[DFT-LDA] RhTa4Zr4 (I4/mmm) (remark: doubtful: it includes the strain energy of another functional's geometry): Zr8Rh–Ta8Rh mixing energy (I4/mmm endmembers as reference) = 165.8 meV per atom
[DFT (PBEsol)] HfTeH2 (R3m): average volume per atom = 13.3 Å^3/atom
[vdW-DF-C09] zinc-blende HgSe (F-43m), Cu substituting for Hg, 1 in 16: energy of substitution = 0.73 eV
[LDA+SOC] 1T-hafnium diselenide (P-3m1), 2D sheet, 4-layer stack: electron affinity = 5.33 eV
[DFT (PBEsol)] Ga3PtNb2 (10-10) (P63/mmc), 4.5-Å-thick slab: γ_surf = 1.88 J/m²
[r2SCAN+SOC] InTi4 (010) (Immm), 5.8-Å-thick slab: calculated electronic band gap = 0.00 eV
[HSE06+D3(BJ)] Sn3ZrS6Se2 (P3m1), Se-site Te (Te_Se) (next to 3 Zr), site fraction 1/6 (remark: doubtful: it includes the strain energy of another functional's geometry): energy of substitution = 0.88 eV
[r2SCAN+rVV10] ReW2NbSe8 (Imm2), neutral W antisite on the Se site (W_Se) (site 1 of 4), periodic cell with 24 atoms: mean outward relaxation of the nearest neighbours around the defect = -0.169 Å, maximum change in position of a host atom = 0.308 Å
[DFT (PBEsol)] Sn2Ni4CaSr (P-6m2), Sn-site In (In_Sn), site fraction 1/8: electronic density of states near the Fermi level (within about 0.4 eV) = 0.661 states/eV per atom
[DFT-LDA] GaIn3AsSb3 (R3m), In-site Pb (Pb_In) (next to 3 As and 1 Sb), site fraction 1/12: calculated E_gap (HOMO-LUMO) = 0.000 eV
[PET-MAD-S 1.6 (machine-learned potential)] Ti3WCu2 (P4/mmm): compression modulus = 135 GPa
[optB88-vdW] Nb2CSTe (P3m1), 2D sheet, 2-layer stack: calculated electronic band gap = 0.00 eV
[DFT (PBEsol)] 2H-MoSe2 (P63/mmc), Na substituting for Mo, 1 in 8 (remark: doubtful: it includes the strain energy of another functional's geometry): energy of substitution = 4.44 eV
[rMS-RPBEl] RaAs3 (C2/m), La substituting for Ra, 1 in 8: electronic density of states near the Fermi level (within about 0.4 eV) = 0.207 states/eV per atom
[MS-B86bl] Sc4B7C (P6/mmm), far pair: electronic density of states near the Fermi level (within about 0.4 eV) = 0.272 states/eV per atom, defect–defect interaction energy (negative if attractive) = -0.083 eV
[HSE06 hybrid DFT] Y3NdS6 (P21/m): calculated electronic band gap = 1.73 eV
[r2SCAN meta-GGA] MoWS2Se2 (C2/m), 2D sheet, 2-layer stack: E_vac − E_VBM = 5.97 eV
[HSE06 hybrid DFT] Cu5U (F-43m), neutral Cu vacancy defect (Vac_Cu) (16-fold site), periodic cell with 24 atoms: electronic density of states near the Fermi level (within about 0.4 eV) = 0.393 states/eV per atom, degree of spin polarisation around E_F = 23.15 %, maximum atom-resolved spin moment = 2.366 μ_B
[HISS] Ni2WTiSi2 (010) (P21/m), 5.4-Å-thick slab: E_vac − E_F = 4.98 eV
[r2SCAN meta-GGA] OsCs2Cl5Br (100) (I4mm), 3.6-Å-thick slab: net spin moment = 0.22 μB per atom
[r2SCAN0] IrRb2O2F4 (C2/m) (remark: doubtful): calculated maximum bandgap in the neighbourhood of the Fermi energy = 2.711 eV
[AM05] GeTe2 (germanium ditelluride) (C2/c), (001) surface plane, 14.4-Å-thick slab: electron affinity = 4.71 eV
[r2SCAN-L] CuPSe (Pnma): electronic density of states near the Fermi level (within about 0.4 eV) = 0.201 states/eV per atom
[SevenNet-l3i5+D3(BJ) (machine-learned potential)] SmKF4 (001) (Pnma), 7.7-Å-thick slab: γ_surf = 0.59 J/m²